Si(100)-(2×1), with one NH2 and one H on each dimer, and every NH2 on the same side of the row, recoil ejection of Si from the surface, kick along the outward normal to the Si atom, which has 4 Si-Si bonds to the surface and lies 3.49 Å below the highest atom, 1.18 nm² cell at 0 K, one trajectory after a recoil of 13.48 eV by r²SCAN molecular dynamics → outward z-displacement of Si at time 5.71 fs 0.54 Å, outward z-displacement of Si at time 12.06 fs 1.07 Å, outward z-displacement of Si at time 18.11 fs 1.51 Å, outward z-displacement of Si at time 26.26 fs 2.03 Å, outward z-displacement of Si at time 34.95 fs 2.51 Å, outward z-displacement of Si at time 45.81 fs 3.05 Å